{"compound": "clean (111) surface of rhodium", "system": "Cl atom (bonded to 3 Rh of the surface) of the adsorbed product of the step SiCl4 → SiCl3* + Cl*, coverage 1.01 × 10¹⁴ cm⁻²", "method": "PBEsol ΔSCF on r²SCAN+rVV10 geometries", "remark": "its lab check passed, but had no case like this; the product may have lower forms", "Cl 2p3/2 core-level binding energy relative to E_F (calibrated against one experimental peak) [eV]": 198.69}
{"compound": "gallium zinc oxide (amorphous, 1 Ga per 1 Zn)", "system": "O atom (bonded to 2 Ga and 1 Zn at 1.85 to 1.99 Å), no defects, quench #6", "method": "r²SCAN with semicore states", "remark": "such values missed their lab check; a learned potential made the glass", "electric quadrupole coupling constant C_Q of the O-17 nucleus [MHz]": 4.75}
{"compound": "CuCl(110)", "system": "reaction Cu(TMEDA)* + Cl* → Cu vacancy + CuCl(TMEDA)(g) (TMEDA = tetramethylethylenediamine) at a top Cu atom (originally bonded to 3 Cl), 1.60 nm² cell", "method": "rev-vdW-DF2//r²SCAN+rVV10", "remark": "not checked against measurements; the whole slab distorted, so it may not be the real surface", "energy cost of releasing the etch product from the surface into the gas phase [eV]": 1.85}
{"compound": "beta-Ga2O3", "space_group": "C2/m", "system": "Nb on Ga's site, octahedral Ga site, charge +1, 1 unpaired electron, no free-carrier scattering, 1e20 defects/cm³", "method": "PBEsol (partly with r²SCAN force constants) + T-matrix and Boltzmann transport", "remark": "the same calculation in r2SCAN missed its lab check on dopants that give free carriers; leaves out scattering by the defect's spin or reorientation; the longest shear waves are probably too slow", "avg. phonon-defect scattering rate (ΔM only, f = 1 THz) [ns⁻¹]": 0.011}
{"compound": "gaseous GaH(NMe2)2", "system": "name: bis(dimethylamido)hydridogallium", "method": "binary-encounter-Bethe (BEB) theory on G0W0 levels//ωB97X-D3(BJ)", "remark": "not checked against measurements", "Maxwellian electron-impact ionization rate coefficient at T_e = 2 eV [m³/s]": 7.6e-16, "Maxwellian electron-impact ionization rate coefficient at T_e = 3 eV [m³/s]": 5.1e-15, "Maxwellian electron-impact ionization rate coefficient at T_e = 5 eV [m³/s]": 3e-14, "Maxwellian electron-impact ionization rate coefficient at T_e = 10 eV [m³/s]": 1.5e-13}
{"compound": "monoclinic HfO2", "space_group": "P21/c", "system": "Sc on Hf's site next to W on Hf's site, charge -1, spin 1, about C1 symmetry, nucleus: Sc with 7 O at 2.07 to 2.35 Å, part of the defect, 3.25 Å from the atom with the most spin", "method": "r²SCAN on HSE06 geometries", "remark": "transition-metal guests' couplings missed their lab check", "⁴⁵Sc isotropic hfc constant [MHz]": 3.57, "axial ⁴⁵Sc HFC parameter b (A_∥ = A_iso + 2b) [MHz]": 0.56}
{"compound": "clean (110) surface of molybdenum", "system": "band of the bend of CH bonded to two C and two Mo (mixed with the C-C stretch of CH bonded to two C and two Mo; the 6th highest in wavenumber of 7 such; 4 modes per cell) at the reacting site before the step C5H5* + H* → CpH (earlier: CpH dissociates at a bond to H), lateral cell size 1.1 nm²", "method": "rev-vdW-DF2", "remark": "such values missed their lab check in r2SCAN+rVV10", "ω_harm (intensity-weighted mean) [1/cm]": 872}
{"compound": "Mo(110)/w-Al0.67Sc0.33N(0001)/Mo(110) capacitor in short circuit", "system": "8 cation planes thick, ordered alloy with zigzag chains of the rarer cation, bcc Mo strained to fit the film, abrupt single-domain model, with 1 N removed and 1 O added for each outermost cation at its top interface, polarized toward the top interface", "method": "r²SCAN+rVV10", "remark": "not checked against measurements; includes any change in the interface's reconstruction", "ΔE relative to the stoichiometric interface, N2 and O2 references at 0 K, uncorrected [eV per N replaced]": -2.76}
{"compound": "ZnTe (F-43m) at a substitutional P doping level of 5.6×10²⁰ cm⁻³ (Te-site dopant fraction x = 3.12%)", "system": "periodically arranged neutral impurities, cell dimensions from r2SCAN+rVV10 for the undoped crystal, no spin-orbit interaction", "method": "LAK on r²SCAN geometries", "remark": "the same calculation in HSE06 missed its lab check", "absorption-edge blueshift [eV]": 0.249, "free-hole optical mass m_opt [m0]": 0.540, "Drude plasma frequency [eV]": 1.19}
{"compound": "diffusion of the pair of substitutional Zn and a vacancy on Si sites in bulk MnP-type NiSi", "method": "DFT-PBEsol", "remark": "not checked against measurements", "activation barrier for migration [eV]": 1.44}
{"compound": "MgZn3Se4", "space_group": "P-43m", "system": "Bi on Zn's site, an ordered alloy", "method": "DFT-HSE06", "remark": "a lower state may be missing", "zero-phonon line energy E_ZPL for capture of a hole by the defect with charge 0 [eV]": 2.17, "relaxation energy E_rel (hole capture, initial charge 0) [eV]": 0.81, "average phonon energy for hole capture in charge state 0 [meV]": 15, "lower-bound Huang-Rhys factor for capture of a hole by the defect with charge 0": 53.3, "classical NMP hole-capture barrier (initial charge state 0) [eV]": 0.57, "emission maximum assuming radiative hole capture by a center of charge 0 [eV]": 1.36}
{"compound": "H loss from Ti(CH3)Cl3* to form Ti(CH2)Cl3* and H* on the Si-terminated (111) facet of C54-type TiSi2 already bearing 5.9 I adatoms per nm²", "system": "simulation cell of 1.36 nm² in the surface plane", "method": "harmonic transition-state theory on optB88-vdW//rev-vdW-DF2", "remark": "the same calculation in rev-vdW-DF2 missed its lab check on clean surfaces' barriers; an adsorbed state may be short-lived; the layer has a lower arrangement that the search missed; the surface itself rearranges; may be too fast, as any rise to the separated fragments isn't counted", "log10(k_f/s⁻¹) at 200 °C": -7.4, "log10(k_f/s⁻¹) at 300 °C": -4.1, "log10(k_f/s⁻¹) at 400 °C": -1.7}
{"compound": "Cr diffusion in bulk hcp Ru", "method": "DFT-r2SCAN", "remark": "this method missed its lab check", "activation energy of diffusion, E_a, with any defect formation energy included [eV]": 4.98}
{"compound": "GaF3(01-12) slab with one more GaF3 unit", "system": "reaction Ga* + 3 F* + Zn(C2H5)2(g) → GaF2(C2H5)(g) + ZnF(C2H5)(g) at the added Ga atom (originally bonded to 6 F), lateral cell area of 2.01 nm²", "method": "r²SCAN+rVV10", "remark": "this method missed its lab check on which materials etch", "overall ΔE per removed atom [eV]": 2.27}
{"compound": "wurtzite ZnO", "space_group": "P63mc", "system": "Ag on Zn's site next to interstitial H, charge +1, spin 1/2, about Cs symmetry, nucleus: O with 4 Zn at 1.96 to 2.04 Å, 3.09 Å from the atom with the most spin", "method": "DFT-HSE06", "remark": "sensitive to the k-mesh", "Fermi contact hyperfine coupling a_iso of ¹⁷O [MHz]": -8.62, "electron–nuclear dipolar coupling constant T for ¹⁷O (A∥ = A_iso + 2T) [MHz]": -2.18, "eQV_zz/h at the ¹⁷O nucleus [MHz]": 0.39, "η_Q": 0.75, "Voronoi spin population of the atom [electrons]": 0.013, "s-orbital spin population in the atom's PAW sphere [electrons]": 0.001}
{"compound": "3C-SiC", "space_group": "No. 216", "system": "point defect Zn_Si, net spin moment: 2 μB for charge 0, 1 μB for charge -1", "method": "DD-r²SCAN", "ΔQ (0/-1) [amu^½ Å]": 1.73, "peak atomic displacement for the 0/-1 charge-state pair [Å]": 0.17}